DFT results

CTe2 (carbon ditelluride) (space group No. 60) by HSE06+D3 => theoretical bandgap 1.59 eV
CaCoNi3O8 (space group R-3m) by rev-vdW-DF2 => theoretical bandgap 0.00 eV
Se2 Sr2 Te1 (space group No. 139), at 2 GPa by r2SCAN => theoretical bandgap 1.08 eV
C10H6Ga2F4N4 (space group No. 12) by r²SCAN+rVV10 => theoretical bandgap 4.14 eV
B2 Ga1 O6 Sc1 (space group No. 148) by Hartree-Fock => theoretical bandgap 16.60 eV
Nb1 S3 Te3 W2 (space group No. 8) by r²SCAN+D3(BJ) => theoretical bandgap 0.00 eV
C1 Ge5 Si8 (space group No. 160), -3% biaxial strain in the (0001) plane by PBEsol => theoretical bandgap 0.00 eV
Bi2 Cl1 S4 Y1 (space group No. 12) by optB88-vdW => theoretical bandgap 1.68 eV
Ga5 Ir1 U1 (space group No. 123), +1.5% uniaxial strain along [100] by r2SCAN => theoretical bandgap 0.00 eV
Mn1 Ni4 Pt3 (space group No. 123), +1% biaxial strain in the (001) plane by HSE12s (remark: not the ground state) => theoretical bandgap 0.00 eV
Au2 B1 In1 S4 (space group No. 82), on the lattice of Ag2InBS4 by HSE06 => theoretical bandgap 1.04 eV
Fe5Co3PtNi (space group P4mm) by LDA => theoretical bandgap 0.00 eV
Bi2 O7 Sr2 (space group No. 12) by B1WC => theoretical bandgap 2.40 eV
Ag1 Au1 Cl6 (space group No. 149) by HSE06 (remark: doubtful) => theoretical bandgap 0.79 eV
As1 Ir1 Zr1 (space group No. 215) by N12-SX => theoretical bandgap 0.00 eV
Ca2 Co1 Zn2 (space group No. 71), on the lattice of Ca2PdZn2 by r2SCAN => theoretical bandgap 0.00 eV